Simulation summary

monoclinic Ta₃Nb₇ in C2/m, monoclinic / DFT-HSE06 / cell volume per atom: 17.9 Å³ per atom
tetragonal AuAlS₂ in P4₂/m, tetragonal / DFT-r2SCAN / calculated smallest direct gap: 3.971 eV
rhombohedral CaAgTeI in R3̄m, rhombohedral / PET-MAD-S 1.6+D3(BJ) (machine-learned potential) / bulk modulus B: 24 GPa
ZnSnO3 in Amm2 / RPA@r²SCAN (remark: doubtful: it includes the strain energy of another functional's geometry) / ΔHf: -1.53 eV/atom
hexagonal ScHfN in P6̄m2, hexagonal / PET-MAD-S 1.6 (machine-learned potential) / cell volume per atom: 15.3 Å³ per atom
WVS4 in Cmm2, on the lattice of WMoS4 / optB88-vdW / DOS near EF (about ±0.2 eV): 0.529 states/eV per atom
triclinic LiCdInTe₂Se in P1, triclinic, P1 order with 56% unlike pairs / vdW-DF-cx (remark: doubtful) / orientationally averaged effective hole mass (harmonic average): 0.323 mₑ
tetragonal Ta₅Ir₄Pd in P4/mmm, tetragonal / revTPSS (remark: doubtful: it includes the strain energy of another functional's geometry) / ΔHf: -0.53 eV/atom